Calculated properties

AuIn2 (Fm-3m, #225), (111) surface plane, 15.1 Å thick film; PBEsol; DOS within ~0.2 eV of EF: 0.403 states/eV per atom
Al2Ru (Fm-3m, #225), (110) surface plane, 12.2 Å thick film; LDA; DOS within ~0.2 eV of EF: 0.430 states/eV per atom
WMo (Cmmm, #65); PW91; DOS within ~0.2 eV of EF: 0.542 states/eV per atom; mean Fermi speed: 7.772 10⁵ m/s
L12 Cu3Au (Pm-3m); r2SCAN; DOS within ~0.2 eV of EF: 0.287 states/eV per atom; mean Fermi speed: 9.060 10⁵ m/s
β-GaCo, (110) surface plane, 8.2 Å thick film; PBE; DOS within ~0.2 eV of EF: 0.814 states/eV per atom
Au3Cu (Pm-3m), (111) surface, 6.9 Å film; PBEsol; DOS within ~0.2 eV of EF: 0.435 states/eV per atom
costibite cobalt sulfoantimonide (Pmn21, #31); PBE; DOS within ~0.2 eV of EF: 0.175 states/eV per atom
Nb2AsP (Imm2, #44), (010) surface plane, 8.5 Å thick film; RPBE; DOS within ~0.2 eV of EF: 0.719 states/eV per atom
HfSe2 (hafnium(IV) selenide) (P63/mmc, #194); PBE (remark: doubtful); DOS within ~0.2 eV of EF: 0.157 states/eV per atom
ZrN (zirconium(III) nitride) (P63/mmc, #194), (10-10) surface plane, 8.2 Å thick film; PBEsol; DOS within ~0.2 eV of EF: 0.394 states/eV per atom
ZrSeTe (P3m1, #156), nanosheet, 2 ML; PBE+D3(BJ); DOS within ~0.2 eV of EF: 0.253 states/eV per atom
CsCl-type nickel monoaluminide, (110) surface plane, 16.4 Å thick film; WC; DOS within ~0.2 eV of EF: 0.495 states/eV per atom
Ni, (111) film, about 10 Å thick, with Fe for the outermost Ni; LDA; DOS within ~0.2 eV of EF: 1.465 states/eV per atom; spin polarization around the Fermi energy: -59.41 %; highest spin magnetic moment among all atomic sites: 2.372 Bohr magnetons
TaRe2 (I4/mmm, #139), (110) surface plane, 11.1 Å thick film; PBEsol; DOS within ~0.2 eV of EF: 0.890 states/eV per atom
Ni2GeSi (P21), (100) surface, 4.7 Å film; PBE; DOS within ~0.2 eV of EF: 0.414 states/eV per atom
Nb2C (niobium hemicarbide), (10-10) slab, around 11 angstroms thick, outermost niobium swapped out for tungsten; LDA; DOS within ~0.2 eV of EF: 0.624 states/eV per atom
MoP (P-6m2); LDA; DOS within ~0.2 eV of EF: 0.383 states/eV per atom; mean Fermi speed: 6.322 10⁵ m/s
Ti3CN2 (C2/m, #12), (100) surface plane, 4.5 Å thick film; LDA; DOS within ~0.2 eV of EF: 0.465 states/eV per atom
V2CN (P4/mmm, #123), (110) surface plane, 4.1 Å thick film; PBE; DOS within ~0.2 eV of EF: 1.022 states/eV per atom
MoAlB MAB phase, (001) surface plane, 4.6 Å thick film; r2SCAN; DOS within ~0.2 eV of EF: 0.612 states/eV per atom
ScAgGe (P-62m, #189); r2SCAN; DOS within ~0.2 eV of EF: 0.160 states/eV per atom
VSe2 (vanadium(IV) selenide) (P-3m1, #164); vdW-DF-cx (remark: not the ground state); DOS within ~0.2 eV of EF: 0.798 states/eV per atom; mean Fermi speed: 3.044 10⁵ m/s; highest spin magnetic moment among all atomic sites: 0.000 Bohr magnetons
orthorhombic argentic fluoride, nanosheet, 2 ML; LDA; DOS within ~0.2 eV of EF: 0.569 states/eV per atom
CoNiB2 (P21/m, #11); PBEsol; DOS within ~0.2 eV of EF: 0.467 states/eV per atom